Calculations on AlGa₄P₃As₂ [#160] with MACE-MPA-0+D3(BJ) (machine-learned potential) yield a lowest optical-branch frequency at the BZ center (negative for an imaginary mode) of 46.80 cm⁻¹.
Calculations on In₂TiZr₃C₂ [#156] with PET-MAD-S 1.6 (machine-learned potential) yield a lowest optical-branch frequency at the BZ center (negative for an imaginary mode) of 58.34 cm⁻¹.
With r2SCAN meta-GGA, we obtain for CuBC₄N₄ [#215] (-0.8% biaxial strain in the (001) plane) a lowest optical-branch frequency at the BZ center (negative for an imaginary mode) of 80.88 cm⁻¹, an average ε∞ of 3.126, a polarization-averaged long-wavelength refractive index of 1.768 and a birefringence n∥ − n⊥ relative to the optic axis of 0.016.
Calculations on BaClBr [#166] with SevenNet-0 (machine-learned potential) yield a lowest optical-branch frequency at the BZ center (negative for an imaginary mode) of 38.69 cm⁻¹.
With r2SCAN meta-GGA, we obtain for FeMnNb₄Ta₄ [#65] (+2.4% uniaxial strain along [010]) a lowest optical-branch frequency at the BZ center (negative for an imaginary mode) of 79.36 cm⁻¹.
Calculations on Ga3Al2AsSb4 [Imm2] (+1.5% uniaxial strain along [010]) with DFT (PBEsol) yield a lowest optical-branch frequency at the BZ center (negative for an imaginary mode) of 44.82 cm⁻¹.
With PET-OMat-S (machine-learned potential), we obtain for Cu₂MgBa [#166] a lowest optical-branch frequency at the BZ center (negative for an imaginary mode) of 62.92 cm⁻¹.
With r²SCAN+rVV10, we obtain for Si₂S₃ [#166] a lowest optical-branch frequency at the BZ center (negative for an imaginary mode) of 117.1 cm⁻¹.